{"compound": "Au-Cu compound AuCu7", "space_group": "Fm-3m, no. 225", "method": "PBEsol", "unit cell dimension a [angstrom]": 7.304, "calculated density [g/cc]": 10.94, "mean nearest-neighbour distance [angstrom]": 2.582}
{"compound": "barium tetragermanate (BaGe4O9)", "space_group": "P321, no. 150", "system": "-0.8% biaxial strain in the (11-20) plane", "method": "r2SCAN", "ε(0)": 11}